Computed values

Task: estimate the mTASK result for Zr3Pt3AlGa2 [Amm2].
Answer: N(E) within ~0.4 eV of E_F 0.271 states/eV per atom

Q: What does DFT-r2SCAN give for C substituting for N in Sc3NO3 [P21/m] (1 in 4)?
A: The total spin moment m_s of the cell is 1 Bohr magnetons and the maximum site-projected spin moment is 0.510 Bohr magnetons.

Task: estimate the DFT-HSE06 result for a Ti substitutional on Sc (Ti(Sc)) (next to 12 Al, 3 La and 1 Sc) in LaSc3Al8 [Cm] (1 in every 9 substituted).
Answer: substitution energy 0.97 eV

Q: What does DFT-PBEsol give for FeCoPd2Mn2Ni2 [P2/m] (remark: doubtful)?
A: The mean bond length at the Co site for 12-fold coordination is 2.511 Å and the mean bond length at the Fe site for 12-fold coordination is 2.517 Å.

Q: What does DFT-r2SCAN give for Zn7S3Te2Se2 [Imm2]?
A: The reciprocal of the direction-averaged inverse hole effective mass is 0.321 m_e and the ΔH_mix relative to Zn7S3Te4 (Imm2) and Zn7S3Se4 (Imm2) is 7.332 meV/atom.

Q: What does DFT-PBEsol give for B substituting for Si in Li2CdSiO4 [Pmn21] (1 in 4)?
A: The substitution energy is 3.99 eV.

Q: What does vdW-DF-C09 give for a (001)-oriented film of RuFeIr3 (about 10 Å thick, orientation given in the ordered crystal's axes, with cobalt in place of the outermost iridium)?
A: The work function is 4.76 eV.

Q: What does MACE-MPA-0 (machine-learned potential) give for a Bi substitutional on Sn (Bi(Sn)) in copper cobalt tin selenide (Cu2CoSnSe4) [I-42m] (1 in every 4 substituted)?
A: The substitution energy is 0.61 eV.